Calculated properties

S diffusion along the coincidence interface of Ir(111) with N-terminated TiN(111), matched at 16:13 surface cells, rotated by 13.9°, TiN strained by 0.8% and 0.8%; RPBE (remark: the same calculation in r2SCAN missed its lab check; an idealized interface); ΔE_sub of S relative to the most stable S state there 0.06 eV; relative energy of the substitutional S–vacancy pair on Ir sites, referenced to the most stable S state there 0.23 eV; S interstitial(cy) energy relative to the S ground-state configuration there 0.00 eV
S diffusion along the Σ17 (410)[001] symmetric tilt grain boundary in fcc Cu; DFT (PBEsol) (remark: the same calculation in r2SCAN missed its lab check); ΔE_sub of S relative to the most stable S state there 0.00 eV; relative energy of the substitutional S–vacancy pair on Cu sites, referenced to the most stable S state there 0.08 eV; S interstitial(cy) energy relative to the S ground-state configuration there 0.18 eV